Simulation summary

Crystal; Space group; System; Functional; Remark; Result
h-BN; -; -; rVV10; -; lowest zone-centre optic mode frequency (negative when imaginary) 46.78 cm^-1
wurtzite GaN; P63mc; -; DFT (LDA); -; lowest zone-centre optic mode frequency (negative when imaginary) 137.5 cm^-1
S2 Se2 Ta1 W1; P-6m2; -; HSE06+D3(BJ); -; lowest zone-centre optic mode frequency (negative when imaginary) 28.93 cm^-1
ordered In0.8Al0.2As; I-4m2; on the lattice of In4AlP5; DFT (PBEsol); -; lowest zone-centre optic mode frequency (negative when imaginary) 25.01 cm^-1
C1 N5 V6; P-3m1; -; hybrid DFT (HSE06); -; lowest zone-centre optic mode frequency (negative when imaginary) 110.5 cm^-1
NbRh intermetallic; P4/mmm; +3.6% shear strain between [100] and [001]; HISS; -; lowest zone-centre optic mode frequency (negative when imaginary) 157.4 cm^-1
Cl4 O4 Sc3 V1; Fmm2; -; MACE-MPA-0+D3(BJ) (machine-learned potential); -; lowest zone-centre optic mode frequency (negative when imaginary) 76.97 cm^-1
ordered Ga0.5Al0.5P; P3m1; +3.6% shear strain between [1-100] and [0001]; DFT (r2SCAN); -; "lowest zone-centre optic mode frequency (negative when imaginary) 96.83 cm^-1; average κL at 300 K 55.71 W m-1 K-1; κ_lat ⊥ c at 300 K 60.55 W m-1 K-1; c-axis lattice thermal conductivity at 300 K 46.02 W m-1 K-1; direction-averaged lattice contribution to the thermal conductivity at 300 K with every element isotopically pure 57.03 W m-1 K-1"
alpha-AgAlO2; -; +1.6% biaxial strain in the (10-10) plane; DFT (PBEsol); -; "lowest zone-centre optic mode frequency (negative when imaginary) 101.5 cm^-1; one-third of the trace of the high-frequency dielectric tensor 6.067; directionally averaged long-wavelength refractive index 2.463"
ordered PbSe0.8Te0.2; R-3m; -2% biaxial strain in the (0001) plane; DFT (PBEsol); -; lowest zone-centre optic mode frequency (negative when imaginary) 33.66 cm^-1
cesium cadmium gallium selenide (CsCd2GaSe4); I-42m; -; DFT (r2SCAN); -; lowest zone-centre optic mode frequency (negative when imaginary) 30.17 cm^-1
BaGeAs2O8; C2/m; -1% biaxial strain in the (001) plane; DFT (PBEsol); -; "lowest zone-centre optic mode frequency (negative when imaginary) 57.92 cm^-1; one-third of the trace of the high-frequency dielectric tensor 3.404; directionally averaged long-wavelength refractive index 1.845"
C3S2; Cmce; at 0.5 GPa; PET-OMAD-S+D3(BJ) (machine-learned potential); doubtful: it relaxed to a cell whose proportions differ from the given one's by over 8%; lowest zone-centre optic mode frequency (negative when imaginary) 46.93 cm^-1
β-ZrSi; Cmcm; +1.2% uniaxial strain along [010]; DFT (r2SCAN); -; lowest zone-centre optic mode frequency (negative when imaginary) 161.1 cm^-1
C2 Li1 O2; C2/m; +1% biaxial strain in the (010) plane; DFT (r2SCAN); -; lowest zone-centre optic mode frequency (negative when imaginary) 90.93 cm^-1
graphite (C); P63/mmc; started as P63/mmc; rev-vdW-DF2; -; lowest zone-centre optic mode frequency (negative when imaginary) 46.45 cm^-1
InBi; P4/nmm; +0.75% shear strain between [100] and [001]; hybrid DFT (HSE06); -; lowest zone-centre optic mode frequency (negative when imaginary) 41.45 cm^-1
D022 TaNi3; I4/mmm; -3.6% biaxial strain in the (001) plane, other dimensions held; DFT (PBEsol); -; lowest zone-centre optic mode frequency (negative when imaginary) 176.5 cm^-1
indium scandium zinc oxide (InScZnO4); R3m; -; DFT (PBEsol); -; "lowest zone-centre optic mode frequency (negative when imaginary) 79.77 cm^-1; one-third of the trace of the high-frequency dielectric tensor 4.650; directionally averaged long-wavelength refractive index 2.156"
barium ruthenium phosphide (BaRuP); P4/nmm; -; DFT (r2SCAN); -; lowest zone-centre optic mode frequency (negative when imaginary) 60.16 cm^-1
lanthanum oxide (LaO2); C2/m; -; DFT (r2SCAN); -; "lowest zone-centre optic mode frequency (negative when imaginary) 102.6 cm^-1; average κL at 300 K 8.939 W m-1 K-1; direction-averaged lattice contribution to the thermal conductivity at 300 K with every element isotopically pure 8.941 W m-1 K-1"
cadmium tin selenide (Cd4SnSe5); I4/mmm; +1% uniaxial strain along [110]; PET-MAD-S 1.6 (machine-learned potential); -; lowest zone-centre optic mode frequency (negative when imaginary) 30.52 cm^-1
Na2BiIO6; Fm-3m; -; DFT (LDA); -; lowest zone-centre optic mode frequency (negative when imaginary) -188.6 cm^-1
bismuth rhodium iodide (BiRhI6); C2; -; HSE06+D3(BJ); -; lowest zone-centre optic mode frequency (negative when imaginary) 21.24 cm^-1